## SiC (P63mc, #186), substitutional Cr on the Si site at the Si-core vacancy-type Frank partial, 4H polytype, b = 1/4[0001], ξ along ⟨11-20⟩, faulted (0001) plane, lowest-energy core among those searched, 12.3 Å line length per defect
r2SCAN results
remark: not checked against measurements
transition level above the bulk valence band (0/-1, at the core): 1.19 eV
transition level above the bulk valence band (0/-1, in the bulk): 2.22 eV

## AlSb (F-43m, #216), tellurium on the antimony sublattice at the Sb-core 90° Shockley partial dislocation, Burgers vector 1/6⟨112⟩, line along ⟨110⟩, glide plane (111), core structure: glide set, with the double-period reconstruction, one defect per 17.5 Å of line
r2SCAN results
remark: not checked against measurements; includes the potential of a charged line, which depends on the cell
transition level above the bulk valence band (-1/-2, at the core): 0.59 eV

## Si (Fd-3m), interstitial C at the Frank partial of vacancy type, Burgers vector 1/3⟨111⟩, line along ⟨110⟩, fault plane (111), core structure: 5/7 ring, with every atom fourfold, one defect per 15.4 Å of line
r2SCAN results
remark: not checked against measurements
transition level above the bulk valence band (+1/0, in the bulk): 0.12 eV
transition level above the bulk valence band (0/-1, in the bulk): 0.69 eV

## Ge (Fd-3m), Ag on Ge's site at the 90° Shockley partial, Burgers vector 1/6⟨112⟩, line along ⟨110⟩, glide plane (111), core structure: glide set, with the double-period reconstruction, one defect per 16.1 Å of line
r2SCAN results
remark: not checked against measurements
transition level above the bulk valence band (+1/0, in the bulk): 0.04 eV
transition level above the bulk valence band (0/-1, in the bulk): 0.13 eV